divanadium nitride (P-31m, trigonal), carbon in an interstitial position, another low site, C takes a site of N and pushes that atom out, C next to 6 V, host N displaced off the lattice sites, 0.02 Å from the nearest ideal N site | r2SCAN | shortest C-V interatomic distance: 1.99 Å